| formula | space group | case | method | remark | result |
|---|---|---|---|---|---|
| clean Ni(111) single-crystal surface | - | ordered monolayer of the amine C18H39N (R-NH2 → RNH2*, R = octadecyl), 4.81 molecules per nm², 1 per cell | rev-vdW-DF2 | not checked against measurements; uncertain by about 0.2 μB | change in the ferromagnetic slab's spin moment on coating -0.2 μB per molecule |
| gaseous ZnC7H16O in the saturated vapor over solid Zn4(OCH2tBu)4(Et)4 | - | molecular crystal, space group P42/n, 2 formula units per primitive cell | r²SCAN-D4//rev-vdW-DF2 | the same calculation in rev-vdW-DF2 missed its lab check on differences between like compounds; melting and decomposition are ignored; this method overstates metal-organics' vapor pressures, on average over tenfold; a very soft mode may overstate the entropy and pressure | mole fraction (at the temperature where the vapor pressure is 1 Torr) 0.013 |
| O-doped InAlP2 (P4̅m2), 6.25% O_P, 1.4×10²¹ cm⁻³ | - | ordered alloy, periodic array of neutral dopants, at the undoped r2SCAN lattice, no spin-orbit coupling | LAK on r²SCAN geometries | not checked against measurements | shift of the valence band edge on doping (aligned at the host's cores) -0.096 eV; spectral weight kept by the valence band edge 81 %; share of the valence band edge on O 1.3 %; spin splitting of the valence band edge (minority minus majority) 0.021 eV; shift of the conduction band edge on doping (aligned at the host's cores) 0.146 eV; spectral weight kept by the conduction band edge 69 % |
| polar o-Hf0.5Zr0.5O2 co-doped on the cation sublattice with Al (6.25%) and P (6.25%) | - | stress-free, one quasi-random Hf14Zr14Al2P2O64 cell, single domain, axis 1 the long one and 3 along the polarization as counted from fluorite | DFT-r2SCAN | not checked against measurements; uncertain, as one strain is very soft; functionals disagree widely | piezoelectric constant d33 -0.4 pm/V |
| zinc-blende InAs | F-43m | Cd on In's site, charge -1, no free-carrier scattering | PBEsol (partly with r²SCAN force constants) + T-matrix and Boltzmann transport | the same calculation in r2SCAN missed its lab check on dopants that give free carriers; the defect's scattering is probably a little low; the host's gap nearly or wholly closes in this functional | threshold defect concentration (lowering the lattice thermal conductivity at 300 K by 10%) 5.4e+19 cm⁻³ |
| elementary step HCOOH* → CHOH* + O* on F-covered Mo(321) with 10.8 preadsorbed F atoms per nm² | - | 1.11 nm² cell | harmonic transition-state theory on r²SCAN+rVV10//rev-vdW-DF2 | the same calculation in rev-vdW-DF2 missed its lab check on clean surfaces' barriers | log10 of the forward rate constant in s⁻¹ (200 °C) 9.0; log10 of the forward rate constant in s⁻¹ (300 °C) 9.5; log10 of the forward rate constant in s⁻¹ (400 °C) 9.9; log10 of the backward rate constant in s⁻¹ (300 °C, per site at unit coverages) 4.0 |
| cubic La2O3 | Ia-3 | Mg on La's site, on the 8a site with 6 O neighbours at a mean 2.45 Å | r²SCAN with HSE06 band edges | r2SCAN misplaces the host's 4f levels; the host's gap may be too narrow; the carriers probably lie mostly on the host's atoms; this method missed its lab check | transition level above valence band (+2/+1) 0.70 eV; transition level below conduction band (+2/+1) 4.22 eV; transition level above valence band (+1/-1) 1.17 eV; transition level below conduction band (+1/-1) 3.76 eV |
| the reaction CH2CC(O)O* → CHCC(O)O* + H* on Ir(100) | - | - | RPBE//rev-vdW-DF2 | - | activation barrier from the adsorbed reactant 0.53 eV |